Calculations on the reaction cyclo[C(CHC)CHCHCHCHCH]* + O* → cyclo[C(CC)CHCHCHCHCH]* + OH* on Ru(10-15) with rev-vdW-DF2 yield a C-H bond length in the transition state (breaking bond) of 1.50 Å, a H–O distance in the transition state, forming bond of 1.19 Å, an absolute value of the transition-state imaginary frequency, frozen slab of 1466 cm⁻¹, a Bader charge on the adsorbate in the transition state (net) of -1.63 e and an E_ZPE(TS) − E_ZPE(IS) of -0.15 eV.